Simulation summary

formula & symmetry & theory & E$_{f}$ [eV per atom] \\
\hline
orthorhombic Zn$_{3}$SSe$_{2}$ & #36 & PET-OMat-S+D3(BJ) (machine-learned potential) & -0.7 \\